Simulation summary

compound; space group; system; functional; remark; E(+4/+3) - E_VBM [eV]; E_CBM - E(+4/+3) [eV]
bixbyite indium(III) oxide; #206; point defect N_i, μ_tot(q = +4) = 1 μB, μ_tot(q = +3) = 0 μB, q = +3 in a metastable atomic configuration; hybrid DFT (HSE06); "the same atoms are lower as another defect; the host itself traps this carrier about as well"; 0.39; 2.21